{"formula": "5.8 HF/nm² adsorbed on fluorinated α-Al2O3(0001) with an initial bridging-F coverage of 15.3 nm⁻²", "case": "1.37 nm² surface cell", "xc": "rev-vdW-DF2//r2SCAN+rVV10", "remark": "a rebuilt layer, which a real surface needn't reach", "E_vac(modified) − E_vac(unmodified), each relative to the potential deep in the slab [eV]": 0.19}
{"formula": "bare 2×1-reconstructed diamond(100), dimers symmetric, following oxygen adsorption to 1.0 × 10¹⁴ cm⁻²", "case": "1.01 nm² surface cell", "xc": "r2SCAN+rVV10", "remark": "r2SCAN+rVV10's magnetism here may be an artefact; this method missed its lab check on level shifts", "E_vac(modified) − E_vac(unmodified), each relative to the potential deep in the slab [eV]": 0.12}
{"formula": "hydroxylated β-Ga2O3(010), with 5.8 terminal OH and 5.8 bridging OH per nm², after adsorbing 5.8 HCl per nm²", "case": "1.37 nm² cell", "xc": "rev-vdW-DF2//r2SCAN+rVV10", "remark": "a rebuilt layer, which a real surface needn't reach", "E_vac(modified) − E_vac(unmodified), each relative to the potential deep in the slab [eV]": 0.28}
{"formula": "hydroxylated anatase TiO2(001), with 4.7 terminal OH per nm², after adsorbing 3.1 HCl per nm²", "case": "1.28 nm² cell", "xc": "RPBE//r2SCAN+rVV10", "E_vac(modified) − E_vac(unmodified), each relative to the potential deep in the slab [eV]": 0.22}
{"formula": "restructured a-Si3N4 with NH2 and NH groups after adsorption of 5.2 HF molecules per nm²", "case": "1.16 nm² surface cell", "xc": "rev-vdW-DF2//r2SCAN+rVV10", "remark": "a rebuilt layer, which a real surface needn't reach; one patch of a glass that a learned potential made", "E_vac(modified) − E_vac(unmodified), each relative to the potential deep in the slab [eV]": 0.22}
{"formula": "amorphous HfO2 with an initial OH coverage of 6.7 nm⁻², after substitution of 5.0 OH/nm² by Cl", "case": "1.20 nm² surface cell", "xc": "r2SCAN+rVV10", "remark": "a rebuilt layer, which a real surface needn't reach; one patch of a glass that a learned potential made", "E_vac(modified) − E_vac(unmodified), each relative to the potential deep in the slab [eV]": 2.00}
{"formula": "initially unpassivated, dimerized silicon (100) in the buckled p(2×2) structure, after taking up 3.4 HCl per nm² by adsorption", "case": "1.18 nm² surface cell", "xc": "rev-vdW-DF2//r2SCAN+rVV10", "remark": "r2SCAN+rVV10 missed its lab check on level shifts", "E_vac(modified) − E_vac(unmodified), each relative to the potential deep in the slab [eV]": 0.34}
{"formula": "hydroxylated monoclinic ZrO2(-111), with 4.5 bridging OH per nm², after adsorbing 6.0 HF per nm²", "case": "1.33 nm² cell", "xc": "RPBE//r2SCAN+rVV10", "remark": "a rebuilt layer, which a real surface needn't reach", "E_vac(modified) − E_vac(unmodified), each relative to the potential deep in the slab [eV]": 0.25}